With DFT-HSE06, we obtain for Cd3SbBr2Cl [Pm] an assured hole Fermi surface complexity factor (HSE06) of 3.2, an assured HSE06 hole DOS effective mass of 0.78 m0, an electron Fermi-surface complexity factor calculated with the HSE06 hybrid functional of 1, a smallest principal electron effective mass (HSE06) of 0.21 m0, a HSE06 electron effective mass along the heaviest direction of 0.29 m0 and a smallest HSE06 direct gap between the first and second conduction bands near the band edge of 0.77 eV.